Crystal & Symmetry & System & Method & Result \\
\hline
orthorhombic Ni$_2$PdAs & Cmcm & - & r²SCAN & electron occupation of the 3d subshell per nickel atom 8.9; band center ε_3d − E$_F$ of occupied Ni states -1.86 eV; electron occupation of the 4d subshell per palladium atom 9.2; band center ε_4d − E$_F$ of occupied Pd states -3.16 eV; electron occupation of the 4s subshell per arsenic atom 1.6; band center ε_4s − E$_F$ of occupied As states -12.88 eV \\
trigonal PuZn$_2$P$_2$ & P$\bar{3}$m1 & - & r²SCAN & α$_s$ (opaque sample) 60 %; visible light transmission (VLT) through a 10 nm film 41 %; hyperbolic spectral bandwidth Δ(ħω) 0.00 eV; absorptive part ε$_2$ of the interband dielectric function averaged from 800 to 2500 nm 18 \\
trigonal PtAgAu & P3m1 & - & r²SCAN & average Bader volume of Pt 17.2 Å^3; average Bader volume of Ag 15.1 Å^3; average Bader volume of Au 17.1 Å^3 \\
tetragonal HfTi$_2$Ni$_2$ & P4/mbm & - & r²SCAN & R(450 nm) 50 %; R(550 nm) 53 %; R(633 nm) 59 %; R(650 nm) 60 % \\
monoclinic In$_2$NpI$_4$Br$_2$ & C2/m & - & HSE & calculated E$_{gap}$ 1.82 eV \\
monoclinic CaBiCuS$_3$ & P2$_1$/m & - & r²SCAN & slope of E$_g$ versus pressure 85.5 meV/GPa; calculated derivative of the band gap with respect to ln V -4.95 eV; calculated dE_g^dir/d ln V -4.99 eV; bulk modulus under hydrostatic loading 58.0 GPa \\
monoclinic Zr$_3$AsTe$_3$ & P2$_1$/m & - & r2SCAN+rVV10 & distance between the nearest zirconium and arsenic atoms 2.64 angstrom; distance between the nearest zirconium and tellurium atoms 2.86 angstrom \\
orthorhombic InCrF$_5$ & Immm & - & r2SCAN+U & n-type DOS effective mass 1.1 m₀; electron effective density of states (Nc) at room temperature 2.7e+19 cm^-3; energy difference from the first conduction band to the next with the same spin 0.74 eV; m$_{dh}$* 36 m₀; N$_v$ at room temperature 5.3e+21 cm^-3; ΔE to next VB (same spin) 0.51 eV \\
rhombohedral Ag$_4$Sn$_2$Te$_5$ & R$\bar{3}$m & - & r2SCAN+rVV10 & density of states at the Fermi energy including spin-orbit interaction 0.45 per eV per atom \\
Sc2AgIn & P4/mmm & - & r²SCAN & calculated E$_{gap}$ 0.00 eV \\
tetragonal FeCu$_5$Al$_2$ & P4/mmm & - & r²SCAN & average Bader volume of Fe 13.2 Å^3; average Bader volume of Cu 13.9 Å^3; average Bader volume of Al 7.3 Å^3 \\
orthorhombic BaCaInN & Cmcm & - & r2SCAN+rVV10 & (ρλ)_max (worst transport axis) 799 ×10⁻¹⁶ Ω m² \\
hexagonal Ca$_3$MnN$_3$ & P6$_3$/m & - & r2SCAN shifted to the HSE06 gap & refractive index n (λ → ∞) 2.51; high-frequency dielectric constant ε$_∞$ 6.29; index of refraction at 589 nm 2.71; long-wavelength birefringence 0.108; refractive-index anisotropy at 589 nm 0.189; photon energy at which the direct absorption coefficient reaches 1 μm⁻¹ 1.60 eV \\
CsAgBeCl4 & P21/m & - & r2SCAN+rVV10 & m$_e$* (4° from [100]) 0.45 m₀; effective mass of electrons along the crystallographic b axis 0.49 m₀; electron effective mass m$_e$* at 4° from the (001) normal 0.83 m₀ \\
EuZrI6 & C2/c & 151Eu Mössbauer spectrum & r2SCAN+rVV10 & Eu isomer shift relative to EuF$_3$ -11.2 mm/s; Eu Mössbauer quadrupole coupling constant e²qQ 3.22 mm/s; V$_{zz}$(Eu) 2.56 ×10²¹ V/m²; EFG asymmetry parameter η at the Eu site 0.47 \\
orthorhombic GdPd & Cmcm & - & r²SCAN & d$_{NN}$(Pd–Pd) 2.91 angstrom; distance between the nearest gadolinium and palladium atoms 2.95 angstrom \\